First-principles data

| crystal | space group | theory | mean electronic relative permittivity | long-wavelength refractive index (mean over directions) |
|---|---|---|---|---|
| monoclinic strontium calcium aluminum oxide (SrCaAl4O8) | Pm, no. 6 | r²SCAN | 3.102 | 1.761 |